- 3C-SiC [F$\bar{4}$3m, #216]: PBE (remark: doubtful) alloy formation energy referenced to the Fd$\bar{3}$m phases of carbon and silicon -244.6 meV/atom
- Si$_{5}$C$_{3}$ [P$\bar{4}$3m, #215]: PET-MAD-S 1.6 (machine-learned potential) alloy formation energy referenced to the Fd$\bar{3}$m phases of carbon and silicon 135.1 meV/atom
- SiC$_{3}$ [P$\bar{4}$m2, #115]: revPBE (remark: doubtful: the cell and its end members may not have kept one structure) alloy formation energy referenced to the Fd$\bar{3}$m phases of carbon and silicon 422.7 meV/atom